Computed values

Crystal  Space group  Functional  Energy above the convex hull of competing phases [meV per atom]  Cohesion energy [eV per atom]  Fermi-level density of states [per eV per atom]
La<sub>17</sub>ScZn<sub>17</sub>GeSi<sub>18</sub>  Pmm2  r²SCAN  18  4.12  0.53